First-principles data

| formula | space group | case | theory | remark | result |
|---|---|---|---|---|---|
| isolated neutral Br–In atom pair | - | zero of energy at infinitely separated atoms, lowest electronic state obtained | scalar-relativistic Hartree-Fock | not checked against measurements | interaction energy (0.3 Å apart) 10277.7 eV; interaction energy (0.35 Å apart) 6970.4 eV; interaction energy (0.4 Å apart) 4943.8 eV; interaction energy (0.45 Å apart) 3478.4 eV; interaction energy (0.5 Å apart) 2506.8 eV; interaction energy (0.6 Å apart) 1416.5 eV |
| one Sn atom on substrate-free monolayer 1H-MoS2 with a Mo-centred vacancy complex that includes all six S neighbours, three from each face | - | adsorbed state, relaxed | r2SCAN+rVV10 | this method missed its lab check | distance from the sheet's mid-plane 0.01 Å |
| α-cristobalite SiO2(101) with 4.9 single silanols per nm² | - | reaction O-Hf(MeCp)2(OMe)* + H2S → O-Hf(MeCp)2(SH)* + MeOH (co-reactant's ligand exchange; following O-H* + Hf(MeCp)2Me(OMe) → O-Hf(MeCp)2(OMe)* + CH4; the grafted Hf is bonded to one O of the surface), 1.63 nm² cell | transition-state theory on r2SCAN+rVV10 | this method missed its lab check on barriers; a higher saddle may lie on the way | log10 of the rate of crossing the barrier in s⁻¹ (from the gas at 1 Torr, per free site, 100 °C) -6.3; log10 of the rate of crossing the barrier in s⁻¹ (from the gas at 1 Torr, per free site, 200 °C) -4.5; log10 of the rate of crossing the barrier in s⁻¹ (from the gas at 1 Torr, per free site, 300 °C) -3.3; log10 of the rate of crossing the barrier in s⁻¹ (from the gas at 1 Torr, per free site, 400 °C) -2.4; log10 of the rate constant of crossing the barrier in s⁻¹ (from the adsorbed state, 100 °C) -1.6; log10 of the rate constant of crossing the barrier in s⁻¹ (from the adsorbed state, 200 °C) 1.3 |
| α-Ti | P63/mmc | Mo migration by the vacancy mechanism, path: the lowest for long-range travel, on Ti's site, paired with a vacancy of Ti | r2SCAN | a rival form or path lies close; the same calculation in PBEsol missed its lab check | migration volume (positive if pressure raises the barrier) -1.7 Å³; slope of the migration barrier with tensile biaxial strain in the (001) plane 52 meV/%; slope of the migration barrier with tensile strain under uniaxial stress along [100] (minimum over orientations) 11 meV/%; slope of the migration barrier with tensile strain under uniaxial stress along [100] (maximum over orientations) 27 meV/% |
| ZrO2 | P42/nmc | tetragonal structure, in shear on (011) along [100], other stresses relaxed | RPBE | the crystal gave way at the first strain | true shear stress (at 0.35% shear strain) -0.25 GPa |
| gas-phase dissociative ionization e⁻ + SiH2(OMe2) → SiH(OMe2) + H⁺ + 2 e⁻ | - | - | r2SCAN-D4//ωB97X-D3(BJ) | not checked against measurements | thermochemical threshold energy at 0 K 16.77 eV |
| electron-impact dissociative attachment of InF2(NH2) gas forming InF(NH2) and F⁻ | - | - | B2GP-PLYP-D3(BJ)//ωB97X-D3(BJ) | not checked against measurements | thermochemical threshold energy at 0 K 1.22 eV |
| an extra O atom in amorphous Ta36Si14N50 | - | in one cell, at the most stable site, with nearby atoms Si 1.73, Ta 2.00, Ta 2.64 Å away | r2SCAN | a learned potential made the glass | Bader charge of O -1.45 e; rough partial volume of O -2.1 Å³; largest displacement of a host atom (one of Ta) 0.83 Å |